First-principles data

Q: What does r2SCAN give for Y6Pt13Al4 (space group Im-3m)?
A: The permittivity at 633 nm (ε1) is -3.2 and the permittivity at 633 nm (ε2) is 14.